surface reaction BN(ads) → B(ads) + N(ads) on Si-terminated t-MoSi2(112), t = tetragonal / harmonic transition-state theory on RPBE//rev-vdW-DF2 (remark: the surface itself rearranges) / base-10 logarithm of the forward reaction rate constant in s⁻¹ at 200 °C -1.8 / base-10 logarithm of the forward reaction rate constant in s⁻¹ at 300 °C 0.8 / base-10 logarithm of the forward reaction rate constant in s⁻¹ at 400 °C 2.6
Al(CH3)2Cl* + TiCl4* ⟶ Al(CH3)2Cl2* + TiCl3* step at the Al-terminated γ-TiAl (110) slab / harmonic transition-state theory on optB88-vdW//rev-vdW-DF2 (remark: the same calculation in rev-vdW-DF2 missed its lab check on barriers; only an estimate, as no saddle converged) / log10 of the site-normalized forward rate constant in s⁻¹ at unit coverages, 200 °C 4.3 / log10 of the site-normalized forward rate constant in s⁻¹ at unit coverages, 300 °C 5.9 / log10 of the site-normalized forward rate constant in s⁻¹ at unit coverages, 400 °C 7.0 / log10(k_rev/s⁻¹) at 300 °C, per site at unit coverages 7.4
loss of one H atom from adsorbed CH2C(O)CHC(CH2)O to the Ru(10-11) surface, leaving CH2C(O)CHC(CH)O* and H* / harmonic transition-state theory on r²SCAN+rVV10//rev-vdW-DF2 (remark: the same calculation in rev-vdW-DF2 missed its lab check on barriers) / base-10 logarithm of the forward reaction rate constant in s⁻¹ at 200 °C 5.7 / base-10 logarithm of the forward reaction rate constant in s⁻¹ at 300 °C 7.0 / base-10 logarithm of the forward reaction rate constant in s⁻¹ at 400 °C 8.0 / log10(k_rev/s⁻¹) at 300 °C, per site at unit coverages 6.1
the reaction N2H4* → 2 NH2* on Mo(110) precovered with 10.7 O per nm², 1.12 nm² cell / harmonic transition-state theory on RPBE//rev-vdW-DF2 (remark: the layer has a lower arrangement that the search missed) / base-10 logarithm of the forward reaction rate constant in s⁻¹ at 200 °C 5.1 / base-10 logarithm of the forward reaction rate constant in s⁻¹ at 300 °C 6.6 / base-10 logarithm of the forward reaction rate constant in s⁻¹ at 400 °C 7.6 / log10(k_rev/s⁻¹) at 300 °C, per site at unit coverages -13.2
reaction SiH3CH3* → CH3* + SiH3* on Si-terminated PtSi(011) (axes b < a < c) / harmonic transition-state theory on rev-vdW-DF2 (remark: this method missed its lab check on barriers) / base-10 logarithm of the forward reaction rate constant in s⁻¹ at 200 °C -1.2 / base-10 logarithm of the forward reaction rate constant in s⁻¹ at 300 °C 0.9 / base-10 logarithm of the forward reaction rate constant in s⁻¹ at 400 °C 2.5 / log10(k_rev/s⁻¹) at 300 °C, per site at unit coverages -10.6 / log10 of the reaction probability per gas-surface collision at 300 °C -11.4
step from cyclo[C(CH)CHCHCHCH]* and O* (initial state) to cyclo[C(C)CHCHCHCH]* and OH* (final state) on the Ir(111) facet / harmonic transition-state theory on RPBE//rev-vdW-DF2 / log10 of the site-normalized forward rate constant in s⁻¹ at unit coverages, 200 °C 0.0 / log10 of the site-normalized forward rate constant in s⁻¹ at unit coverages, 300 °C 2.3 / log10 of the site-normalized forward rate constant in s⁻¹ at unit coverages, 400 °C 4.0 / log10(k_rev/s⁻¹) at 300 °C, per site at unit coverages 4.4
reaction Ni(EtCp)* + H* → Ni* + EtCpH* on Ni-terminated δ-Ni2Si(100) (axes b < a < c), EtCpH: 1-ethylcyclopentadiene / harmonic transition-state theory on rev-vdW-DF2 (remark: this method missed its lab check on barriers; the saddle is only one stage's, and another may be higher; DFT didn't follow the whole path) / log10 of the site-normalized forward rate constant in s⁻¹ at unit coverages, 200 °C 4.7 / log10 of the site-normalized forward rate constant in s⁻¹ at unit coverages, 300 °C 6.2 / log10 of the site-normalized forward rate constant in s⁻¹ at unit coverages, 400 °C 7.2 / log10(k_rev/s⁻¹) at 300 °C, per site at unit coverages 9.0
the reaction H2* → 2 H* on Rh(111) precovered with 2.5 acac per nm², 1.57 nm² cell, acac: acetylacetonate / harmonic transition-state theory on optB88-vdW//rev-vdW-DF2 (remark: the same calculation in rev-vdW-DF2 missed its lab check on clean surfaces' barriers) / base-10 logarithm of the forward reaction rate constant in s⁻¹ at 200 °C 12.9 / base-10 logarithm of the forward reaction rate constant in s⁻¹ at 300 °C 13.0 / base-10 logarithm of the forward reaction rate constant in s⁻¹ at 400 °C 13.1 / log10(k_rev/s⁻¹) at 300 °C, per site at unit coverages 12.5 / log10 of the reactive sticking coefficient at 300 °C, neglecting site blocking by the layer -0.1
reaction of adsorbed Ta(CH3)4Cl with adsorbed H to form adsorbed Ta(CH3)3Cl and adsorbed CH4 on the Al-terminated (110) facet of Al3Ta / harmonic transition-state theory on RPBE//rev-vdW-DF2 (remark: a lower path, on which other bonds change too, may exist; a lower minimum lies just before the saddle) / log10 of the site-normalized forward rate constant in s⁻¹ at unit coverages, 200 °C 9.2 / log10 of the site-normalized forward rate constant in s⁻¹ at unit coverages, 300 °C 10.0 / log10 of the site-normalized forward rate constant in s⁻¹ at unit coverages, 400 °C 10.5
the reaction Ta(NH3)I5* → Ta(NH3)I4* + I* on N-terminated ε-TaN(10-11) / harmonic transition-state theory on optB88-vdW//rev-vdW-DF2 (remark: the same calculation in rev-vdW-DF2 missed its lab check on barriers) / base-10 logarithm of the forward reaction rate constant in s⁻¹ at 200 °C 12.0 / base-10 logarithm of the forward reaction rate constant in s⁻¹ at 300 °C 12.0 / base-10 logarithm of the forward reaction rate constant in s⁻¹ at 400 °C 12.1 / log10(k_rev/s⁻¹) at 300 °C, per site at unit coverages -17.4
the reaction CHNC* → CH* + CN* on Co/Si-terminated CoSi(100) / harmonic transition-state theory on rev-vdW-DF2 (remark: this method missed its lab check on barriers) / base-10 logarithm of the forward reaction rate constant in s⁻¹ at 200 °C 3.5 / base-10 logarithm of the forward reaction rate constant in s⁻¹ at 300 °C 5.3 / base-10 logarithm of the forward reaction rate constant in s⁻¹ at 400 °C 6.5 / log10(k_rev/s⁻¹) at 300 °C, per site at unit coverages 3.9
reaction tmeda* → CH3N(CH2)CH2CH2N(CH3)CH3* + H* on Ni/Si-terminated NiSi(111), tmeda: tetramethylethylenediamine / harmonic transition-state theory on rev-vdW-DF2 (remark: this method missed its lab check on barriers) / base-10 logarithm of the forward reaction rate constant in s⁻¹ at 200 °C 0.1 / base-10 logarithm of the forward reaction rate constant in s⁻¹ at 300 °C 2.5 / base-10 logarithm of the forward reaction rate constant in s⁻¹ at 400 °C 4.3 / log10(k_rev/s⁻¹) at 300 °C, per site at unit coverages -1.0 / log10 of the reaction probability per gas-surface collision at 300 °C -2.6
CNH* → NH* + C* on N/Ti-terminated TiN(100) / harmonic transition-state theory on r²SCAN+rVV10//rev-vdW-DF2 (remark: the same calculation in rev-vdW-DF2 missed its lab check on barriers) / base-10 logarithm of the forward reaction rate constant in s⁻¹ at 200 °C -1.8 / base-10 logarithm of the forward reaction rate constant in s⁻¹ at 300 °C 0.9 / base-10 logarithm of the forward reaction rate constant in s⁻¹ at 400 °C 2.8 / log10(k_rev/s⁻¹) at 300 °C, per site at unit coverages 6.6
reaction H2O* + O* → 2 OH* on Si-terminated IrSi(011) (axes b < a < c) / harmonic transition-state theory on r²SCAN+rVV10//rev-vdW-DF2 (remark: the same calculation in rev-vdW-DF2 missed its lab check on barriers) / log10 of the site-normalized forward rate constant in s⁻¹ at unit coverages, 200 °C 12.0 / log10 of the site-normalized forward rate constant in s⁻¹ at unit coverages, 300 °C 12.1 / log10 of the site-normalized forward rate constant in s⁻¹ at unit coverages, 400 °C 12.1 / log10(k_rev/s⁻¹) at 300 °C, per site at unit coverages -6.5
reaction Ti(CH3)2(Cp)* → Ti(CH3)2* + (Cp)* on Si-terminated C49-TiSi2(021) (axes a < c < b) / harmonic transition-state theory on optB88-vdW//rev-vdW-DF2 (remark: the same calculation in rev-vdW-DF2 missed its lab check on barriers) / base-10 logarithm of the forward reaction rate constant in s⁻¹ at 200 °C -2.9 / base-10 logarithm of the forward reaction rate constant in s⁻¹ at 300 °C 0.1 / base-10 logarithm of the forward reaction rate constant in s⁻¹ at 400 °C 2.2